Simulation summary

Task: estimate the PBEsol + Landauer transport result for W at the grain boundary of a Σ7 (321)[-111] symmetric tilt bicrystal of fcc Ir (substituting for Ir, 3.62 solute atoms per nm²) (remark: the same calculation in r2SCAN missed its lab check on pure metals' clean boundaries; the solute hardly binds there; the solute's site lies off the boundary plane; may not be converged).
Answer: increase in resistance-area product over the clean boundary 0.197 fΩ m², RA product 0.920 fΩ m², electron reflection coefficient R (mean) 65.0 % and ballistic Landauer conductance per unit area 0.7061 ×10¹⁵ S/m²

Q: What does LAK + Landauer transport give for S substituting for Cu at the (112)[1-10] symmetric tilt grain boundary in θ-CuAl2 (1.21 solute atoms per nm²) (remark: the same calculation in r2SCAN missed its lab check on pure metals' clean boundaries; may include another fault beside the boundary; a lower structure may exist; may not be converged)?
A: The increase in resistance-area product over the clean boundary is 0.231 fΩ m², the RA product is 0.843 fΩ m², the electron reflection coefficient R (mean) is 45.1 % and the ballistic Landauer conductance per unit area is 0.5349 ×10¹⁵ S/m².

Q: What does PBEsol + Landauer transport give for nickel at a Σ3 (112)[1-10] symmetrical tilt grain boundary in face-centered cubic aluminum (interstitial, 5.12 solute atoms per nm²) (remark: the same calculation in r2SCAN missed its lab check on pure metals' clean boundaries; may not be converged)?
A: The increase in resistance-area product over the clean boundary is 0.214 fΩ m², the RA product is 0.510 fΩ m², the electron reflection coefficient R (mean) is 43.3 % and the ballistic Landauer conductance per unit area is 0.8480 ×10¹⁵ S/m².

Q: What does LAK + Landauer transport give for F at the interface of a Σ13 (431)[-111] symmetric tilt bicrystal of fcc Cu (substituting for Cu, 3.07 solute atoms per nm²) (remark: the same calculation in r2SCAN missed its lab check on pure metals' clean boundaries; may not be converged)?
A: The increase in resistance-area product over the clean boundary is 0.323 fΩ m², the RA product is 0.470 fΩ m², the electron reflection coefficient R (mean) is 35.2 % and the ballistic Landauer conductance per unit area is 0.7482 ×10¹⁵ S/m².

Task: estimate the LAK + Landauer transport result for Ta on the Ti sublattice at the (131) twin in C54 TiSi2 (2.74 solute atoms per nm², with a the shortest axis and c the longest) (remark: the same calculation in r2SCAN missed its lab check on pure metals' clean boundaries; the solute hardly binds there; the solute's site lies off the boundary plane; may not be converged).
Answer: increase in resistance-area product over the clean boundary 0.11 fΩ m², RA product 2.02 fΩ m², electron reflection coefficient R (mean) 56.0 % and ballistic Landauer conductance per unit area 0.2765 ×10¹⁵ S/m²

Task: estimate the LAK + Landauer transport result for W_Ru substitution at the Σ3 (111)[1-10] STGB in CsCl-type RuAl (3.24 solute atoms per nm²) (remark: the same calculation in r2SCAN missed its lab check on pure metals' clean boundaries; may not be converged).
Answer: increase in resistance-area product over the clean boundary 0.79 fΩ m², RA product 2.32 fΩ m², electron reflection coefficient R (mean) 76.3 % and ballistic Landauer conductance per unit area 0.3286 ×10¹⁵ S/m²

Task: estimate the PBEsol + Landauer transport result for the bcc W Σ3 (112)[1-10] coherent twin boundary with Si at the boundary (substituting for W, 1.36 solute atoms per nm²) (remark: the same calculation in r2SCAN missed its lab check on pure metals' clean boundaries; the functionals differ widely on the added resistance; may not be converged).
Answer: increase in resistance-area product over the clean boundary 0.149 fΩ m², RA product 1.11 fΩ m², electron reflection coefficient R (mean) 50.6 % and ballistic Landauer conductance per unit area 0.4550 ×10¹⁵ S/m²

Task: estimate the PBEsol + Landauer transport result for Mg at the (11-22)[1-100] symmetric tilt grain boundary in hcp Ru (substituting for Ru, 4.23 solute atoms per nm²) (remark: the same calculation in r2SCAN missed its lab check on pure metals' clean boundaries; may not be converged).
Answer: increase in resistance-area product over the clean boundary 0.255 fΩ m², RA product 0.648 fΩ m², electron reflection coefficient R (mean) 52.0 % and ballistic Landauer conductance per unit area 0.8024 ×10¹⁵ S/m²

Task: estimate the PBEsol + Landauer transport result for Mo impurity at the fcc Rh Σ9 (221)[1-10] symmetric tilt GB (substituting for Rh, 2.31 solute atoms per nm²) (remark: the same calculation in r2SCAN missed its lab check on pure metals' clean boundaries; may not be converged).
Answer: increase in resistance-area product over the clean boundary 0.096 fΩ m², RA product 0.503 fΩ m², electron reflection coefficient R (mean) 53.0 % and ballistic Landauer conductance per unit area 1.054 ×10¹⁵ S/m²

Q: What does PBEsol + Landauer transport give for Ti solute at the Σ9 (221)[1-10] STGB in bcc Mo (substituting for Mo, 3.36 solute atoms per nm²) (remark: the same calculation in r2SCAN missed its lab check on pure metals' clean boundaries; may not be converged)?
A: The increase in resistance-area product over the clean boundary is -0.057 fΩ m², the RA product is 0.789 fΩ m², the electron reflection coefficient R (mean) is 49.4 % and the ballistic Landauer conductance per unit area is 0.6262 ×10¹⁵ S/m².

Q: What does PBEsol + Landauer transport give for Mg substituting for Sc at the Σ5 (310)[001] symmetric tilt grain boundary in L12 Al3Sc (0.95 solute atoms per nm²) (remark: the same calculation in r2SCAN missed its lab check on pure metals' clean boundaries; may not be converged)?
A: The increase in resistance-area product over the clean boundary is -0.050 fΩ m², the RA product is 1.71 fΩ m², the electron reflection coefficient R (mean) is 49.9 % and the ballistic Landauer conductance per unit area is 0.2914 ×10¹⁵ S/m².

Task: estimate the r2SCAN + Landauer transport result for Cu substituting for Ni at the (011) twin boundary in MnP-type NiSi (1.51 solute atoms per nm²) (remark: this method missed its lab check on pure metals' clean boundaries; may not be converged).
Answer: increase in resistance-area product over the clean boundary -0.11 fΩ m², RA product 1.73 fΩ m², electron reflection coefficient R (mean) 49.4 % and ballistic Landauer conductance per unit area 0.2852 ×10¹⁵ S/m²